Relaxed structures from a DFT study of Al substituting for Si at the coincidence interface of Si-terminated CoSi2(111) with bcc Ta(110)

They can include metastable forms and reference structures, such as a clean host or a free molecule. Learned potentials proposed many of the starting structures, and made any amorphous part.

A slab (AlCo40Si79Ta64), relaxed in r2SCAN with the first 46 atoms held:
184
Lattice="-7.5171 6.51 0 -11.2757 -6.51 0 0 0 32.52" pbc="T T F"
Ta -9.664 -2.753 13.342
Ta -4.026 0.502 13.342
Ta -9.884 -5.532 13.446
Ta -7.089 -3.872 13.446
Ta -4.246 -2.277 13.446
Ta -1.451 -0.617 13.446
Ta -12.078 1.443 13.362
Ta -6.44 4.698 13.362
Ta -12.563 -4.245 13.474
Ta -12.2 -1.425 13.501
Ta -6.924 -0.99 13.474
Ta -14.822 -0.315 13.495
Ta -9.559 0.113 13.534
Ta -6.562 1.83 13.501
Ta -9.183 2.94 13.495
Ta -3.922 3.368 13.534
Si -11.538 -5.493 15.456
Si -13.61 -2.161 15.462
Si -5.9 -2.238 15.456
Si -7.972 1.094 15.462
Si -15.421 1.192 15.481
Si -9.783 4.447 15.481
Si -9.727 -1.806 15.61
Si -11.273 0.977 15.641
Si -4.089 1.449 15.61
Si -5.635 4.232 15.641
Co -11.519 -3.186 15.871
Co -13.409 0.112 15.93
Co -5.881 0.069 15.871
Co -7.771 3.367 15.93
Co -7.893 -3.146 15.977
Co -2.255 0.109 15.977
Co -17.198 -0.037 16.06
Co -11.56 3.218 16.06
Co -9.548 0.086 16.647
Co -3.91 3.341 16.647
Si -13.279 -4.304 16.847
Si -7.641 -1.049 16.847
Si -9.732 -4.263 16.88
Si -4.094 -1.008 16.88
Si -13.495 2.228 16.899
Si -7.856 5.483 16.899
Si -11.634 -1.023 17.003
Si -15.302 -0.924 17.036
Si -5.996 2.232 17.003
Si -9.663 2.331 17.036
Ta -11.328 -6.341 6.499
Ta -8.504 -4.714 6.499
Ta -11.089 -3.485 6.501
Ta -5.691 -3.085 6.499
Ta -13.675 -2.271 6.509
Ta -8.273 -1.862 6.499
Ta -2.866 -1.458 6.499
Ta -16.259 -1.054 6.503
Ta -10.857 -0.642 6.509
Ta -5.451 -0.23 6.501
Ta -13.435 0.574 6.502
Ta -8.036 0.985 6.509
Ta -2.635 1.393 6.499
Ta -10.621 2.202 6.502
Ta -5.219 2.613 6.508
Ta -7.797 3.829 6.502
Ta -9.916 -5.528 8.751
Ta -12.503 -4.305 8.757
Ta -7.096 -3.9 8.751
Ta -15.084 -3.085 8.772
Ta -9.684 -2.675 8.754
Ta -4.278 -2.272 8.75
Ta -12.267 -1.459 8.77
Ta -6.865 -1.049 8.757
Ta -1.458 -0.645 8.752
Ta -14.851 -0.242 8.762
Ta -9.447 0.17 8.771
Ta -4.046 0.58 8.754
Ta -12.029 1.385 8.758
Ta -6.63 1.796 8.77
Ta -9.213 3.013 8.762
Ta -6.391 4.64 8.758
Ta -11.318 -6.34 11.081
Ta -8.505 -4.711 11.079
Ta -11.114 -3.497 11.08
Ta -5.68 -3.086 11.08
Ta -13.685 -2.275 11.135
Ta -8.262 -1.865 11.089
Ta -2.867 -1.456 11.079
Ta -16.25 -1.046 11.1
Ta -10.862 -0.647 11.105
Ta -5.476 -0.242 11.08
Ta -13.451 0.559 11.087
Ta -8.047 0.981 11.134
Ta -2.624 1.391 11.089
Ta -10.612 2.208 11.1
Ta -5.224 2.608 11.105
Ta -7.814 3.815 11.087
Si -11.633 -3.126 18.397
Si -7.904 -3.132 18.379
Si -17.286 0.114 18.428
Si -13.525 0.142 18.441
Si -5.995 0.128 18.397
Si -2.266 0.123 18.38
Si -11.648 3.369 18.427
Si -7.887 3.397 18.441
Si -9.875 0.185 18.774
Si -4.237 3.44 18.775
Co -13.561 -4.178 19.086
Co -9.79 -4.213 19.144
Co -4.151 -0.957 19.145
Co -7.923 -0.924 19.088
Co -13.557 2.315 19.164
Co -7.919 5.57 19.166
Co -11.719 -0.983 19.259
Co -15.413 -0.887 19.3
Co -6.081 2.272 19.259
Co -9.775 2.368 19.3
Si -11.683 -5.28 19.946
Si -6.043 -2.026 19.942
Si -9.783 -2.066 19.976
Si -13.556 -2.042 20.047
Si -7.917 1.214 20.045
Si -4.144 1.191 19.979
Si -15.431 1.274 19.993
Si -11.712 1.251 20.026
Si -9.793 4.529 19.995
Si -6.074 4.506 20.028
Si -13.551 -4.197 21.477
Si -9.796 -4.195 21.489
Si -7.916 -0.942 21.481
Si -4.155 -0.935 21.489
Si -13.565 2.32 21.51
Si -7.925 5.575 21.513
Si -15.443 -0.936 21.591
Si -11.694 -0.95 21.566
Si -9.807 2.321 21.593
Si -6.051 2.306 21.566
Co -11.682 -5.269 22.239
Co -6.041 -2.014 22.232
Co -13.568 -2.046 22.32
Co -9.79 -2.026 22.257
Co -15.441 1.244 22.288
Co -11.695 1.226 22.304
Co -7.928 1.21 22.316
Co -4.146 1.232 22.263
Co -9.804 4.502 22.29
Co -6.053 4.481 22.306
Si -7.917 -3.09 23.049
Si -11.667 -3.111 23.066
Si -13.569 0.138 23.082
Si -9.806 0.13 23.083
Si -6.033 0.141 23.055
Si -17.332 0.155 23.064
Si -2.277 0.157 23.064
Si -11.694 3.412 23.061
Si -7.931 3.394 23.082
Si -4.173 3.391 23.096
Si -11.683 -5.278 24.563
Si -13.574 -2.03 24.615
Si -9.804 -2.025 24.584
Si -6.038 -2.021 24.57
Si -15.439 1.216 24.588
Si -11.703 1.236 24.599
Si -7.93 1.23 24.624
Si -4.146 1.243 24.569
Si -9.802 4.495 24.595
Si -6.047 4.493 24.606
Co -11.693 -3.12 25.348
Co -7.918 -3.144 25.319
Co -6.002 0.166 25.329
Co -11.672 3.401 25.347
Co -13.57 0.144 25.371
Co -17.322 0.159 25.354
Co -9.849 0.16 25.359
Co -2.282 0.154 25.353
Co -7.928 3.421 25.363
Co -4.179 3.395 25.388
Si -13.566 -4.194 26.035
Si -9.809 -4.176 26.006
Si -11.687 -0.958 26.02
Si -15.453 -0.942 26.032
Si -4.166 -0.94 26.005
Si -13.56 2.331 26.013
Si -9.796 2.317 26.02
Si -6.063 2.312 26.022
Si -7.924 5.588 26.016
Al -7.92 -0.943 26.166

A slab (AlCo40Si79Ta64), relaxed in r2SCAN with the first 46 atoms held:
184
Lattice="-7.5171 6.51 0 -11.2757 -6.51 0 0 0 32.52" pbc="T T F"
Ta -9.664 -2.753 13.342
Ta -4.026 0.502 13.342
Ta -9.884 -5.532 13.446
Ta -7.089 -3.872 13.446
Ta -4.246 -2.277 13.446
Ta -1.451 -0.617 13.446
Ta -12.078 1.443 13.362
Ta -6.44 4.698 13.362
Ta -12.563 -4.245 13.474
Ta -12.2 -1.425 13.501
Ta -6.924 -0.99 13.474
Ta -14.822 -0.315 13.495
Ta -9.559 0.113 13.534
Ta -6.562 1.83 13.501
Ta -9.183 2.94 13.495
Ta -3.922 3.368 13.534
Si -11.538 -5.493 15.456
Si -13.61 -2.161 15.462
Si -5.9 -2.238 15.456
Si -7.972 1.094 15.462
Si -15.421 1.192 15.481
Si -9.783 4.447 15.481
Si -9.727 -1.806 15.61
Si -11.273 0.977 15.641
Si -4.089 1.449 15.61
Si -5.635 4.232 15.641
Co -11.519 -3.186 15.871
Co -13.409 0.112 15.93
Co -5.881 0.069 15.871
Co -7.771 3.367 15.93
Co -7.893 -3.146 15.977
Co -2.255 0.109 15.977
Co -17.198 -0.037 16.06
Co -11.56 3.218 16.06
Co -9.548 0.086 16.647
Co -3.91 3.341 16.647
Si -13.279 -4.304 16.847
Si -7.641 -1.049 16.847
Si -9.732 -4.263 16.88
Si -4.094 -1.008 16.88
Si -13.495 2.228 16.899
Si -7.856 5.483 16.899
Si -11.634 -1.023 17.003
Si -15.302 -0.924 17.036
Si -5.996 2.232 17.003
Si -9.663 2.331 17.036
Ta -11.328 -6.342 6.499
Ta -8.504 -4.714 6.499
Ta -11.088 -3.486 6.501
Ta -5.69 -3.086 6.499
Ta -13.674 -2.271 6.509
Ta -8.273 -1.863 6.498
Ta -2.866 -1.459 6.499
Ta -16.258 -1.055 6.502
Ta -10.856 -0.643 6.508
Ta -5.45 -0.231 6.501
Ta -13.435 0.573 6.501
Ta -8.036 0.984 6.509
Ta -2.634 1.392 6.498
Ta -10.621 2.201 6.502
Ta -5.218 2.612 6.508
Ta -7.797 3.828 6.501
Ta -4.278 -2.273 8.75
Ta -9.915 -5.528 8.75
Ta -12.502 -4.306 8.757
Ta -7.096 -3.901 8.751
Ta -15.084 -3.086 8.771
Ta -9.684 -2.676 8.754
Ta -12.267 -1.46 8.77
Ta -6.864 -1.05 8.757
Ta -1.458 -0.646 8.751
Ta -14.85 -0.243 8.762
Ta -9.446 0.17 8.771
Ta -4.046 0.579 8.754
Ta -12.028 1.384 8.758
Ta -6.629 1.795 8.77
Ta -9.212 3.012 8.762
Ta -6.39 4.639 8.758
Ta -11.318 -6.341 11.081
Ta -8.504 -4.711 11.079
Ta -11.114 -3.497 11.08
Ta -5.68 -3.086 11.08
Ta -13.684 -2.275 11.135
Ta -8.262 -1.865 11.089
Ta -2.867 -1.456 11.079
Ta -16.249 -1.047 11.099
Ta -10.862 -0.647 11.104
Ta -5.476 -0.242 11.08
Ta -13.451 0.559 11.087
Ta -8.047 0.98 11.134
Ta -2.624 1.39 11.089
Ta -10.612 2.208 11.099
Ta -5.224 2.608 11.105
Ta -7.813 3.814 11.087
Si -11.634 -3.126 18.398
Si -7.906 -3.132 18.381
Si -17.288 0.117 18.427
Si -13.526 0.143 18.441
Si -5.997 0.13 18.397
Si -2.27 0.126 18.38
Si -11.649 3.37 18.429
Si -7.89 3.398 18.441
Si -9.877 0.186 18.776
Si -4.239 3.441 18.774
Co -13.565 -4.175 19.084
Co -9.792 -4.213 19.147
Co -4.155 -0.956 19.144
Co -7.927 -0.922 19.083
Co -13.558 2.316 19.164
Co -7.924 5.574 19.163
Co -11.72 -0.983 19.258
Co -15.415 -0.885 19.298
Co -6.083 2.274 19.258
Co -9.777 2.369 19.3
Si -11.687 -5.278 19.948
Si -6.047 -2.024 19.944
Si -9.784 -2.065 19.981
Si -13.558 -2.039 20.048
Si -7.919 1.213 20.047
Si -4.148 1.192 19.981
Si -15.431 1.274 19.998
Si -11.714 1.252 20.027
Si -9.796 4.531 19.995
Si -6.078 4.509 20.008
Si -13.558 -4.193 21.48
Si -9.798 -4.194 21.492
Si -7.917 -0.943 21.475
Si -4.161 -0.937 21.487
Si -13.563 2.321 21.511
Si -7.931 5.58 21.515
Si -15.441 -0.931 21.595
Si -11.689 -0.948 21.565
Si -9.803 2.323 21.593
Si -6.056 2.304 21.569
Co -11.689 -5.263 22.241
Co -6.047 -2.012 22.236
Co -13.563 -2.043 22.319
Co -9.786 -2.025 22.265
Co -11.691 1.228 22.305
Co -7.931 1.205 22.319
Co -4.15 1.228 22.265
Co -15.439 1.251 22.292
Co -9.809 4.504 22.289
Co -6.057 4.483 22.263
Si -11.668 -3.107 23.069
Si -7.916 -3.096 23.065
Si -13.57 0.141 23.082
Si -9.812 0.135 23.093
Si -6.032 0.144 23.069
Si -17.332 0.163 23.073
Si -2.28 0.158 23.067
Si -11.695 3.412 23.062
Si -7.938 3.393 23.089
Si -4.168 3.388 23.101
Si -11.683 -5.268 24.565
Si -13.565 -2.026 24.614
Si -9.793 -2.02 24.575
Si -6.043 -2.018 24.556
Si -15.436 1.242 24.596
Si -11.688 1.232 24.604
Si -7.933 1.222 24.612
Si -4.165 1.23 24.577
Si -9.809 4.493 24.594
Al -6.05 4.49 24.639
Co -11.671 -3.102 25.357
Co -7.908 -3.095 25.352
Co -13.565 0.149 25.369
Co -9.813 0.138 25.383
Co -6.043 0.139 25.357
Co -17.324 0.215 25.383
Co -2.286 0.155 25.353
Co -11.692 3.413 25.351
Co -7.983 3.377 25.397
Co -4.13 3.368 25.414
Si -13.528 -4.202 26.041
Si -9.794 -4.146 26.029
Si -15.433 -0.928 26.025
Si -11.687 -0.94 26.024
Si -7.927 -0.939 26.032
Si -4.168 -0.932 26.009
Si -13.559 2.323 26.014
Si -9.847 2.298 26.036
Si -6.057 2.293 26.022
Si -7.942 5.592 26.016
